First-principles data

CaRh3GaSn (P-6m2) by r²SCAN => density 8.04 g/cm³
CaFe₂Ga (Pmma) by r²SCAN => density 5.12 g/cm³
Sr4AlMoO8 (Cmmm) by r²SCAN+U => density 5.34 g/cm³
LaMnS₃ (Pnma) by r²SCAN => density 4.74 g/cm³
PbTe (I4/mmm) by r²SCAN+rVV10 (remark: elastically unstable) => density 7.64 g/cm³ [measured: PbTe (Fm-3m): density = 8.16 g/cm³ (given as specific gravity)]
Co₆CuLa₁₂ (Im3̄) by r²SCAN => density 6.70 g/cm³
BaPd₂Sn₂ (P4/nmm) by r²SCAN => density 7.95 g/cm³
Ca2ZnGa4Al3 (P-4m2) by r²SCAN => density 4.25 g/cm³
Ba2MgPt4In3 (P-4m2) by r²SCAN => density 9.74 g/cm³
Au₅BaGa₂ (Immm) by r²SCAN => density 12.3 g/cm³
SSe (Fddd) by r²SCAN+rVV10 => density 2.60 g/cm³ [measured: SSe (phase not stated): density = 3.29 g/cm³]
La6SbO12 (R-3) by r²SCAN => density 6.20 g/cm³
CuGaGe₂La (I4̄m2) by r²SCAN => density 7.12 g/cm³
AgBa₆O₂ (C2/c) by r²SCAN+rVV10 => density 3.98 g/cm³
Bi2Se3 (C2/m) by r²SCAN+rVV10 (remark: elastically unstable) => density 7.56 g/cm³ [measured: Bi2Se3 (R-3m): density = 7.51 g/cm³ (298 K)]
Ba₂GaMg₄Si₃ (P4̄m2) by r²SCAN => density 3.55 g/cm³